aqueous reaction H2F2O2Si2 (SMILES F[Si]1(F)O[SiH2]O1) + H2O → SiF2(OH)(OSiH2OH), un-ionized molecules at 1 M in pure water, without explicit solvation | PBE0-D3(BJ)/SMD//B3LYP-D4 (remark: checked against only a few measurements) | Gibbs free energy of reaction at 25 °C: -106.0 kJ/mol
SiH2(CH3)(SiH2OH) + HF → SiH3(CH3) + SiH2F(OH) (in water), un-ionized molecules at 1 M in pure water, without explicit solvation | DLPNO-CCSD(T)/CBS//B3LYP-D4 plus ωB97M-V/SMD solvation (remark: checked against only a few measurements; the continuum hydrates HF too weakly) | Gibbs free energy of reaction at 25 °C: -151.6 kJ/mol
the aqueous reaction H2SO4 + Ti(OH)3(NHTi(OH)3) → Ti(OH)3(OS(O)2(OH)) + Ti(OH)3(NH2), undissociated molecules at 1 mol/L in pure water, no explicit solvent | DLPNO-CCSD(T)/CBS//B3LYP-D4 plus ωB97M-V/SMD solvation (remark: checked against only a few measurements) | Gibbs free energy of reaction at 25 °C: -93.3 kJ/mol
CH3C(O)OOH + Ge(OH)(GeH3)(SiH3)2 → CH3COOH + Ge(OH)(SiH3)2(OGeH3) (in water), un-ionized molecules at 1 M in pure water, without explicit solvation | DLPNO-CCSD(T)/CBS//B3LYP-D4 plus ωB97M-V/SMD solvation (remark: checked against only a few measurements) | Gibbs free energy of reaction at 25 °C: -366.3 kJ/mol